Calculated properties

The etch step *RhBr + *Br → RhBr2(g) (the Rh is an adatom, and takes Br from the terrace) on Rh(111) with 4.0×10¹⁴ Br/cm² on its terrace (0.99 nm² cell) was studied in r²SCAN+rVV10 (remark: r2SCAN+rVV10's magnetism here may be an artefact), where its QTAIM charge of the reacting Br atom in the transition state equals -0.33 e.
Within r²SCAN+rVV10, the etch step *Ag + *Br → AgBr(g) (the Ag is an adatom, and takes Br from the terrace) on Ag(111) with 0.9×10¹⁴ Br/cm² on its terrace (1.15 nm² cell) (remark: the saddle may be that of another motion) is found to have a QTAIM charge of the reacting Br atom in the transition state of -0.51 e.